pyrite-type cobalt ditelluride
functional: GGA-PBEsol
density of states within about 0.4 eV of the Fermi energy: 0.683 states/eV per atom

CuAl3 (Pm-3m)
functional: r2SCAN meta-GGA
density of states within about 0.2 eV of the Fermi energy: 0.342 states/eV per atom
average v_F: 12.61 10⁵ m/s

hexagonal HfMoN₂ (P6̄)
functional: GGA-PBE
V/N: 11.8 Å³/atom

cubic CoAl₃ (Pm3̄m), uniaxially strained by +1.2% along [111]
functional: SevenNet-l3i5 (machine-learned potential)
lowest optical phonon frequency at Γ (imaginary shown as negative): 127.6 cm⁻¹

tetragonal Mn₂PtNi₅ (P4/mmm), uniaxially strained by -1% along [100]
functional: PET-OMat-S (machine-learned potential)
strain energy: 0.556 meV per atom
uniaxial normal stress (compression negative): -1.474 GPa

tetragonal ordered Ga₀.₅In₀.₅N (P4̄m2)
functional: GGA-PBEsol
V/N: 13.3 Å³/atom

orthorhombic ZrTaNbN₃ (Imm2), under biaxial strain of -1.2% in the (001) plane
functional: r2SCAN meta-GGA
longest center-to-vertex distance in the N coordination polyhedron: 2.414 Å
out-of-plane strain ε_⊥ for the (001) orientation: 1.250 %

cubic TiPtAl₂ (Fm3̄m)
functional: PET-OMat-S (machine-learned potential)
formation energy per atom: -0.62 eV per atom